First-principles data

Compound, Space group, System, Theory, Result
CuFe2Ni6PtY2, "P-6m2, #187", superlattice with 1/1 periodicity, MACE-MPA-0 (machine-learned potential), bulk modulus B 153 GPa
ordered W0.5Mo0.5Se2, "P-6m2, #187", -, PBE+D3(BJ), volume 19.8 A^3/atom